Stillinger-Weber (force field) run on ZnCd4Se2S3 (C2) finished: bulk modulus B = 62 GPa
DFT-HSE06 run on Mn3Co2IrSi6 (C2/m) finished: bulk modulus B = 261 GPa